First-principles data

Compound & Space group & Case & Method & Remark & Result \\
\hline
4H-SiC & - & Co substituting for Si, 4H polytype, charge 0, spin 1/2, on the hexagonal site of Si, about Cs symmetry, nucleus: Si with 4 C at 1.88 to 1.89 Å, 3.12 Å from the atom with the most spin, mean of 3 alike & PBEsol on HSE06 geometries & may be spin-contaminated & atomic spin population (Voronoi partitioning) 0.017 electrons \\
Si-I & - & single vacancy adjacent to the H interstitial, charge 0, spin 1/2, about Cs symmetry, nucleus: Si with 4 Si at 2.35 to 2.36 Å, 3.81 Å from the atom with the most spin, mean of 2 alike & PBEsol on HSE06 geometries & - & atomic spin population (Voronoi partitioning) 0.037 electrons \\
Ga1 In1 O4 Zn1 & P2/m, no. 10 & Cr substituting for Ga, Ga and Zn ordered in rows, charge +2, spin 1/2, about Cs symmetry, nucleus: In with 6 O at 2.13 to 2.27 Å, 3.61 Å from the atom with the most spin, mean of 2 alike & r2SCAN on HSE06 geometries & - & atomic spin population (Voronoi partitioning) 0.003 electrons \\
beta-Si$_{3}$N$_{4}$ & P6$_{3}$/m, no. 176 & C substituting for Si adjacent to P substituting for Si, charge 0, spin 1/2, about C1 symmetry, nucleus: C with 3 N at 1.44 to 1.46 Å, part of the defect and with the most spin & r2SCAN on HSE06 geometries & - & atomic spin population (Voronoi partitioning) 0.661 electrons \\
low quartz (SiO$_{2}$) & - & P substituting for O, charge +1, spin 1, about C1 symmetry, nucleus: Si with 3 O at 1.58 to 1.60 Å and 1 P at 2.21 Å, 2.21 Å from the atom with the most spin & hybrid DFT (HSE06) & the ground state is unsure & atomic spin population (Voronoi partitioning) 0.048 electrons; integrated s spin density inside the atomic PAW sphere 0.001 electrons; p contribution to the site's PAW-sphere spin magnetisation 0.004 electrons; integrated d spin density inside the atomic PAW sphere 0.006 electrons \\
alpha-Al2O3 & R-3c & interstitial Fe, charge +1, spin 3/2, about Ci symmetry, nucleus: Fe with 6 O at 2.06 to 2.08 Å and 2 Al at 2.19 Å, part of the defect and with the most spin & DD-PBE0 on HSE06 geometries & - & atomic spin population (Voronoi partitioning) 2.796 electrons \\
zinc-blende SiGe & - & N substituting for Si, an ordered alloy, charge 0, spin 1/2, about Td symmetry, nucleus: Si with 4 Ge at 2.39 to 2.44 Å, 2.44 Å from the atom with the most spin, mean of 12 alike & DD-PBE0 on HSE06 geometries & - & atomic spin population (Voronoi partitioning) 0.016 electrons \\
monoclinic HfO$_{2}$ & - & Ni substituting for Hf, charge -1, spin 1/2, about C1 symmetry, nucleus: Ni with 6 O at 1.86 to 2.22 Å, part of the defect and with the most spin & hybrid DFT (HSE06) & the ground state is unsure & atomic spin population (Voronoi partitioning) 1.025 electrons; integrated s spin density inside the atomic PAW sphere 0.007 electrons; p contribution to the site's PAW-sphere spin magnetisation 0.004 electrons; integrated d spin density inside the atomic PAW sphere 1.003 electrons \\
zinc-blende InP & F-43m & vacancy of P, charge +2, spin 1/2, about C3v symmetry, nucleus: In with 3 P at 2.51 Å, 4.64 Å from the atom with the most spin & hybrid DFT (HSE06) & this charge is never the stable one & atomic spin population (Voronoi partitioning) 0.144 electrons; integrated s spin density inside the atomic PAW sphere 0.005 electrons; p contribution to the site's PAW-sphere spin magnetisation 0.058 electrons; integrated d spin density inside the atomic PAW sphere 0.003 electrons \\
Si2N2O & Cmc21 & B on Si's site next to interstitial H, charge +1, spin 1/2, about C1 symmetry, nucleus: Si with 1 O at 1.61 Å and 3 N at 1.69 to 1.80 Å, 1.8 Å from the atom with the most spin & PBEsol on HSE06 geometries & - & atomic spin population (Voronoi partitioning) -0.001 electrons \\
hafnon (HfSiO$_{4}$) & - & B substituting for Si, charge +1, spin 1, about C2v symmetry, nucleus: O with 1 Si at 1.63 Å and 2 Hf at 2.07 to 2.39 Å, 2.82 Å from the atom with the most spin, mean of 2 alike & r2SCAN on HSE06 geometries & a lower, rearranged state exists & atomic spin population (Voronoi partitioning) 0.050 electrons \\
monoclinic ZrO$_{2}$ & P2$_{1}$/c, no. 14 & H interstitial adjacent to the H interstitial, charge +1, spin 1/2, about C1 symmetry, nucleus: Zr with 7 O at 2.13 to 2.25 Å and 1 H at 2.39 Å, with the most spin & PBEsol on HSE06 geometries & this charge is never the stable one & atomic spin population (Voronoi partitioning) 0.251 electrons \\
cubic Y$_{2}$O$_{3}$ & - & oxygen divacancy, charge -1, spin 1/2, about C2 symmetry, nucleus: Y with 4 O at 2.31 to 2.34 Å, with the most spin & r2SCAN on HSE06 geometries & - & atomic spin population (Voronoi partitioning) 0.332 electrons \\